Computed values

Within DFT (PBEsol), PbTiS3 [P4mm] is found to have a density of 5.094 g/cm³, a mean distance to the nearest neighbour of 2.392 Å, a lattice constant a of 4.638 Å, a lattice constant c of 5.324 Å and a mean distance from the S site to its first shell of neighbours of 2.357 Å. Measurements on PbTiS3 (tetragonal) find a density of 5.74 g/cm³ (calculated from X-ray cell). Within DFT (PBEsol), LuTiH4 [P4/mmm] is found to have a density of 7.415 g/cm³, a mean distance to the nearest neighbour of 1.966 Å, a mean distance from Lu to its 8 nearest neighbours of 2.112 Å and a mean distance from Ti to its 8 nearest neighbours of 1.937 Å. CaPb3S4 [Pm-3m] was studied in DFT (PBEsol), where its density equals 6.560 g/cm³, its mean distance to the nearest neighbour equals 2.924 Å, its lattice constant a equals 5.848 Å, its mean distance from Ca to its 6 nearest neighbours equals 2.924 Å and its mean distance from Pb to its 6 nearest neighbours equals 2.924 Å. zinc-blende ZnS (ε_biax = +1% in the (001) plane) was studied in DFT (PBEsol), where its density equals 4.193 g/cm³, its mean distance to the nearest neighbour equals 2.323 Å, its shortest distance from S to its first shell of neighbours equals 2.323 Å and its longest distance from S to its first shell of neighbours equals 2.323 Å. Experiment gives unstrained ZnS (sphalerite, F-43m) a density of 4.079 g/cm³. AgPb₃ intermetallic [Pm3̄m] was studied in DFT (PBEsol), where its density equals 11.41 g/cm³, its mean distance to the nearest neighbour equals 3.348 Å, its lattice constant a equals 4.735 Å, its mean distance from Pb to its 12 nearest neighbours equals 3.348 Å and its mean distance from Ag to its 12 nearest neighbours equals 3.348 Å. Within DFT (PBEsol), chalcopyrite magnesium germanium arsenide is found to have a density of 4.155 g/cm³, a mean distance to the nearest neighbour of 2.483 Å, a lattice constant a of 5.973 Å, a lattice constant c of 11.06 Å and a mean distance from the As site to its 4 nearest neighbours of 2.527 Å. Within DFT (PBEsol), Ni3PtAl4 [Im-3m] is found to have a density of 7.958 g/cm³, a mean distance to the nearest neighbour of 2.532 Å, a lattice constant a of 5.847 Å, a mean distance from Ni to its 8 nearest neighbours of 2.532 Å and a mean distance from Pt to its 8 nearest neighbours of 2.532 Å. the cobalt nickel germanide CoNiGe₂ [P4/mmm] was studied in DFT (PBEsol), where its density equals 8.945 g/cm³, its mean distance to the nearest neighbour equals 2.506 Å, its lattice constant a equals 2.891 Å, its lattice constant c equals 5.839 Å and its mean distance from the Ge site to its 14 nearest neighbours equals 2.678 Å.